First-principles data

According to r²SCAN+rVV10, HfSn4S7Se3 (space group P3m1) has a ρ_calc of 5.180 g/cc, an average nearest-neighbor distance of 2.596 angstrom, an a-axis lattice constant of 3.700 angstrom, a c of 30.14 angstrom and a mean distance between the hafnium site and the 6 closest atoms of 2.605 angstrom.
At the DFT (r2SCAN) level, Hf8Ir4As3P (space group Cm) shows a ρ_calc of 13.77 g/cc, an average nearest-neighbor distance of 2.624 angstrom, an a-axis lattice constant of 10.65 angstrom, a b-axis length of 7.669 angstrom, a c of 7.794 angstrom and a lattice parameter β (conventional cell) of 111.6 °.